An unsupported nanowire of diameter 1.28 nm with its axis along [001], made of titanium disilicide (TiSi₂) (Fddd, no. 70) (bulk lattice parameters ordered a < b < c, periodic unit Ti₂₆Si₅₂ with 78 atoms) was studied in PBEsol on rescaled r2SCAN geometries (remark: partly reconstructed from the ideal cut; functionals differ widely on its moments), where its density of states at the Fermi level equals 0.389 states/(eV atom).
A Cl atom (bonded to Si, and to Hf of the surface; accepting an H bond from O) of intact adsorbed SiMe3Cl on HfO₂(1̄11) (monoclinic, hydroxylated, 2.3 terminal OH + 2.3 bridging OH + 2.3 H₂O per nm²) (adsorbed at a surface density of 0.76 × 10¹⁴ per cm²) was studied in PBEsol ΔSCF on r2SCAN+rVV10 geometries (remark: its lab check passed, but had no case like this), where its Cl 2p3/2 core-level binding energy (CLBE, from the surface's pre-adsorption vacuum level, aligned to one measured peak) equals 204.93 eV.